Simulation summary

According to DFT-HSE06, monoclinic barium copper silver oxide (Ba2CuAg3O4) (No. 12) has an average bond length from Cu to its 2 closest atoms of 1.827 angstrom and an average bond length from Ag to its 2 closest atoms of 2.077 angstrom.